DFT results

ωB97M-V/C-PCM//B3LYP-D4 run on HBr-mediated In–N bond scission in the InN model cluster In(OH)₂(H₂O)-NH₂ in water, explicit solvation by 3 extra waters, 1 molar etchant in preassociated form, bond from metal to entering group formed first (remark: this method missed its lab check; the change with temperature is unreliable; the metal has fewer neighbors than in many solids, so may react far more easily than its film; the metal may hold too few waters; ωB97M-V's barriers on metals are below measured ones) finished: log10 of the Eyring rate per bond in s⁻¹ (80 °C, 1 mol/L of preassociated etchant) = 6.8
HSE06 at r2SCAN's lattice run on α-gallium nitride, Al_{Ga}-Hᵢ associate, Cs-symmetric defect, net charge +1 finished: bond length H-N (at the defect) = 1.007 Å, mean distance from Al to 4 N neighbours (for the defect's Al) = 1.888 Å
r²SCAN run on wurtzite AlN alloyed with Zn and Si at 8.33% and 8.33% of the cation sites, respectively, (0001) film, 0% epitaxial strain, one Al₄₀Zn₄Si₄N₄₈ SQS supercell (remark: the same calculation in r2SCAN+rVV10 missed its lab check) finished: electromechanical coupling kt² = 5.3 %
transition-state theory on r2SCAN+rVV10 run on bare Ru(0001), reaction [C6H13S]* + Hf(NMe2)4 → NMe2* + [C6H13S]Hf(NMe2)3 (Hf(NMe2)4 = tetrakis(dimethylamido)hafnium) at a full inhibitor layer of hexanethiol (bound by HexSH → C6H13S* + ½ H2; 5.7 per nm²), 1.57 nm² cell, gas at 10 Pa (remark: not checked against measurements; from a constrained structure, not a true saddle; with estimated vibrations) finished: log10 of the prefactor of the reaction from the adsorbed state in s⁻¹ (250 °C) = 8.6, log10 of the rate constant of the reaction from the adsorbed state in s⁻¹ (250 °C) = -57.0
CCSD(T)//ωB97X-D3(BJ) run on the gas-phase dissociative ionization e⁻ + GeHBr2 → GeBr2 + H⁺ + 2 e⁻ (remark: not checked against measurements) finished: thermochemical threshold energy at 0 K = 14.96 eV
PBE0-D3(BJ)//ωB97X-D3(BJ) run on dissociative electron capture by gaseous RhF₂ to give RhF + F⁻ (remark: not checked against measurements) finished: thermochemical threshold energy at 0 K = 1.18 eV
r²SCAN run on the Ti-terminated rock-salt TiN(111) / bcc Mo(110) junction, listed from the bottom up, matched at 9:10 surface cells, strained by up to 0.7%, close-packed rows parallel (remark: this method missed its lab check; an idealized interface) finished: work of adhesion (between the lower TiN and the upper Mo) = 5.09 J/m²
transition-state theory on rev-vdW-DF2//r2SCAN+rVV10 run on OH-terminated amorphous HfO₂ (6.7 OH nm⁻²), reaction [CHO2]* + HfCp(NMe2)3 → NMe2* + [CHO2]Hf(C5H5)(NMe2)2* (HfCp(NMe2)3 = (cyclopentadienyl)tris(dimethylamido)hafnium) at a full inhibitor layer of HCOOH (bound by HCOOH + OH* → CHO2* + H2O; 6.7 per nm²), less one molecule per cell,, 1.19 nm² periodic slab, gas held at 10 Pa (remark: not checked against measurements; from a constrained structure, not a true saddle; one patch of a glass that a learned potential made; the product can fall back, so it assumes a further step that takes 1 s; the top may be a constrained point on the way into the layer; with estimated vibrations) finished: log10 of the net rate per site in s⁻¹, ignoring competing reactions (150 °C) = -8.0, log10 of the net rate per site in s⁻¹, ignoring competing reactions (250 °C) = -10.4, log10 of the net rate per site in s⁻¹, ignoring competing reactions (350 °C) = -11.9